SCAN gives TiSn3O8 in P3m1 (remark: doubtful: it includes the strain energy of another functional's geometry) an energy of mixing from TiO2 and SnO2 in the P63/mmc structure of -10.98 meV/atom.